Calculated properties

| Formula | Space group | System | Theory | Remark | Result |
|---|---|---|---|---|---|
| Rh3Si | P4/mmm | - | HSE | doubtful | ΔHf -0.60 eV atom⁻¹ |
| MgZnS2 | I-42d, No. 122 | uniaxial [110] strain of +1% | GGA-PBEsol | - | calculated lowest direct bandgap 2.642 eV |
| BaSr2CdTe4 | Cmmm, No. 65 | - | MN15-L | - | direction-averaged hole mass mh (harmonic mean) 0.423 m_0 |
| CsRbO2 | C222_1, No. 20 | - | GGA-PBEsol | - | bulk elastic modulus 30 GPa |
| MgGeP2 | P-4m2 | -1% uniaxial strain along [100] | GGA-PBEsol | - | softest optical mode frequency at q = 0 (negative if unstable) 87.88 cm⁻¹ |
| CuPt-type Ga2SbAs | - | m/n superlattice, m = 1, n = 1 | r²SCAN | - | orientation-averaged phonon thermal conductivity at 300 K 23.61 W m-1 K-1; κ_lat ⊥ c at 300 K 24.60 W m-1 K-1; lattice thermal conductivity parallel to c (300 K) 21.63 W m-1 K-1; directionally averaged lattice thermal conductivity at 300 K without isotope scattering 24.16 W m-1 K-1 |
| NiMnCr4Se8 | F-43m | - | MACE-MPA-0 (machine-learned potential) | - | bulk elastic modulus 72 GPa |
| Rb2NaInI4 | P2/m, No. 10 | - | r2SCAN+SOC | - | volume per atom 44.5 Å³/atom |
| tetragonal BaPbO3 | - | +2% (100) biaxial strain | LDA (VWN) | doubtful: the gap is so narrow that the bands may be crossed or inverted | calculated band-gap energy 0.07 eV |
| NbPtCu4 | F-43m, No. 216 | - | GGA-PBEsol | - | density of states within about 0.2 eV of the Fermi energy 0.603 states/eV per atom; Hill-averaged shear modulus GH 95.40 GPa; Young's modulus (Voigt–Reuss–Hill average) 249.1 GPa; elastic constant C11 337.0 GPa; elastic constant C12 151.3 GPa; elastic constant C44 97.12 GPa |
| Ba2SrSnO | P4/mmm | - | r²SCAN | - | lattice constant a 5.430 Å; c lattice constant 5.258 Å; theoretical density 5.324 g/cm^3; mean distance to the closest neighbouring atom 2.893 Å |
| Cu2GaPSe4 | I-42m, No. 121 | in the Cu2GaAsSe4 lattice | r²SCAN | - | mean distance to the closest neighbouring atom 2.445 Å; average P-site bond length (4 nearest neighbors) 2.567 Å |
| CaYAgSe3 | Cmcm, No. 63 | - | HSE | - | calculated band-gap energy 2.12 eV |
| SrAuGaN | P4/nmm, No. 129 | - | PET-MAD-S 1.6 (machine-learned potential) | - | bulk elastic modulus 79 GPa |
| Pb3Sn2S2Se3 | R3m, No. 160 | - | PET-OMat-S (machine-learned potential) | - | ΔHf -0.51 eV atom⁻¹ |
| K2SrOsO6 | Fm-3m, No. 225 | - | SevenNet-l3i5+D3(BJ) (machine-learned potential) | - | softest optical mode frequency at q = 0 (negative if unstable) -67.89 cm⁻¹ |